Task: estimate the Boltzmann transport with scattering in proportion to the density of states (r²SCAN's bands fitted to HSE06's, with spin-orbit coupling) result for KPb4LaSe6 [I41/amd] (temperature: 600, bands: hse06, doping: 19).
Answer: S (ne = 10¹⁹ cm⁻³, T = 600 K, τ⁻¹ ∝ DOS) -263 μV K⁻¹ and Seebeck coefficient at 600 K and a hole concentration of 10¹⁹ cm⁻³ (scattering rate proportional to the DOS) 304 μV K⁻¹

Task: estimate the Boltzmann transport with scattering in proportion to the density of states (r²SCAN's bands fitted to HSE06's, with spin-orbit coupling) result for In4S3 [C2/m] (temperature: 600, bands: hse06, doping: 19).
Answer: S (ne = 10¹⁹ cm⁻³, T = 600 K, τ⁻¹ ∝ DOS) -381 μV K⁻¹ and Seebeck coefficient at 600 K and a hole concentration of 10¹⁹ cm⁻³ (scattering rate proportional to the DOS) 294 μV K⁻¹

Task: estimate the Boltzmann transport with scattering in proportion to the density of states (r²SCAN's bands fitted to HSE06's, with spin-orbit coupling) result for InSbSi2Te6 [R3] (temperature: 600, bands: hse06, doping: 19).
Answer: S (ne = 10¹⁹ cm⁻³, T = 600 K, τ⁻¹ ∝ DOS) -335 μV K⁻¹ and Seebeck coefficient at 600 K and a hole concentration of 10¹⁹ cm⁻³ (scattering rate proportional to the DOS) 443 μV K⁻¹

Q: What does scattering in proportion to the density of states in r²SCAN with spin-orbit coupling give for Tl2CuZnScTe4 [R3m] (temperature: 600, doping: 19)?
A: The S (ne = 10¹⁹ cm⁻³, T = 600 K, τ⁻¹ ∝ DOS) is 191 μV K⁻¹ and the Seebeck coefficient at 600 K and a hole concentration of 10¹⁹ cm⁻³ (scattering rate proportional to the DOS) is 166 μV K⁻¹.